Computed values

1. Ni2IrCoSi8 (C2/m): LDA density 6.201 g/cm³, mean distance to the nearest neighbour 2.309 Å, lattice constant a 12.68 Å, lattice constant b 3.806 Å, lattice constant c 6.675 Å, β of the conventional cell 99.43 °
2. TaLu2AsO8 (Cm): PBEsol density 8.553 g/cm³, mean distance to the nearest neighbour 1.928 Å, lattice constant a 14.70 Å, lattice constant b 3.728 Å, lattice constant c 5.210 Å, β of the conventional cell 93.55 °
3. InAl2B3N6 (Cm): PBEsol density 4.043 g/cm³, mean distance to the nearest neighbour 1.600 Å, lattice constant a 5.930 Å, lattice constant b 8.214 Å, lattice constant c 4.952 Å, β of the conventional cell 103.7 °
4. Ga3Al2PSbAs3 (Cm): PBE density 4.383 g/cm³, mean distance to the nearest neighbour 2.467 Å, lattice constant a 21.27 Å, lattice constant b 4.096 Å, lattice constant c 5.787 Å, β of the conventional cell 105.7 °